amorphous HfO<sub>2</sub> surface with an OH density of 6.7 nm⁻² and chemisorbed O-MoH(C<sub>5</sub>H<sub>5</sub>)<sub>2</sub>* formed when MoCp2H2 reacts at O-H* and releases H<sub>2</sub>, reaction MoH(C5H5)2* + H2 → MoH2(C5H5)2* + H* (with that H on an atom that held the fragment), simulation cell cross-section 1.19 nm² by rev-vdW-DF2//r2SCAN+rVV10 (remark: not checked against measurements; one patch of a glass that a learned potential made; the saddle may be that of another motion) -> E<sub>TS</sub> relative to the separated reactants 1.07 eV